Crystal & Symmetry & System & Method & Remark & Result \\
\hline
LuRh3B2 & P6/mmm & - & r²SCAN + SOC & not checked against measurements & aa component of the squared intraband plasma frequency, (ħω_p,aa)² 7.83 eV²; squared Drude plasma frequency (ħω_p)² along c 57.6 eV² \\
gaseous TiF⁻ & - & triplet, anion of: titanium monofluoride & ωB97M-V//ωB97X-D3(BJ) & the singlet is spin-contaminated, so the true gap is probably about twice this & electronic energy of the singlet state with respect to the triplet state 0.41 eV \\
amorphous SiO2 with 4.1 OH per nm² & - & C atom (in C8H26N4Zr; bonded to 3 H and N; one of 8 alike) of reacted Zr(NMe2)4 (turned into C8H26N4Zr (with H2 from the slab, on O)), coverage 0.69 per nm² & r²SCAN on r²SCAN+rVV10 geometries & one small patch, and a learned potential made the glass; the surface is metastable, as it has a lower form; other products may be lower & C Bader charge (ground state) 0.35 e; Bader charge of C with the core hole (hole charge included) -0.75 e; increase in the adsorbate's Bader electron population with the core hole (an overestimate of the charge transfer) 0.10; range of initial-state C 1s core-level shifts among like atoms (max − min) 0.53 eV \\
wurtzite CdS & P63mc & interstitial Si & r²SCAN+rVV10 & the spin is unsure; a lower state may be missing & unpaired electron count at charge +2 0.0; unpaired electron count at charge +1 1; unpaired electron count at charge 0 0.0; μ_Si in the PAW sphere at defect charge state q = +1 0.19 Bohr magnetons \\